Calculated properties

DFT (PBEsol) run on Ba9Ge4O (C2/m, #12), neutral Ge interstitial, supercell size: 28 atoms (remark: doubtful: it relaxed to a cell whose proportions differ from the given one's by over 8%) finished: density of states within about 0.4 eV of the Fermi energy = 0.532 states/eV per atom
GFN1-xTB (tight binding) run on Si5C (P2/m, #10) finished: density of states within about 0.4 eV of the Fermi energy = 0.180 states/eV per atom
DFT (PBEsol) run on Mg2Zr3Pd3 (P63/mcm, #193), neutral missing Pd atom, supercell size: 32 atoms finished: density of states within about 0.4 eV of the Fermi energy = 0.846 states/eV per atom
DFT (PBEsol) run on Mg4Ni5Sn6 (Cm, #8), neutral missing Mg atom (site 4 of 4), supercell size: 45 atoms finished: density of states within about 0.4 eV of the Fermi energy = 0.494 states/eV per atom
r2SCAN+rVV10 run on Ta4Ir5 (I4/mmm, #139), Ir-site Ag (next to 6 Ir and 6 Ta), 1 out of 15 finished: density of states within about 0.4 eV of the Fermi energy = 0.640 states/eV per atom
HSEsol run on SrLaCoH6 (F-43m), neutral Co vacancy, 36-atom cell finished: density of states within about 0.4 eV of the Fermi energy = 0.078 states/eV per atom, degree of spin polarisation around E_F = 99.97 %, maximum local spin moment = 1.187 μB
r2SCAN meta-GGA run on Sc3ZnGa2 (P-3m1) finished: density of states within about 0.4 eV of the Fermi energy = 0.525 states/eV per atom
HSE06 hybrid DFT run on Y2RuNi (Fm-3m, #225), neutral missing Ni atom, supercell size: 32 atoms finished: density of states within about 0.4 eV of the Fermi energy = 0.421 states/eV per atom
WC run on FeRh2S4 (I41/amd, #141), S-site Cl, 1 out of 16 (remark: doubtful) finished: density of states within about 0.4 eV of the Fermi energy = 0.546 states/eV per atom, maximum local spin moment = 1.791 μB
DFT (PBEsol) run on Cu3SbSe4 (I-42m, #121), Cu-site Pb (site 2 of 2), 8.33% Pb doping finished: density of states within about 0.4 eV of the Fermi energy = 0.447 states/eV per atom
MVS run on famatinite-type Cu3AsSe4, Cu-site Cd (site 1 of 2), 16.7% Cd doping (remark: doubtful: the average over energy may be far from the value at the Fermi level itself, and can even change the other way) finished: density of states within about 0.4 eV of the Fermi energy = 0.296 states/eV per atom
PBEsol+U run on ordered Hf0.5Ti0.5WO4 (Imm2, #44) finished: density of states within about 0.4 eV of the Fermi energy = 0.408 states/eV per atom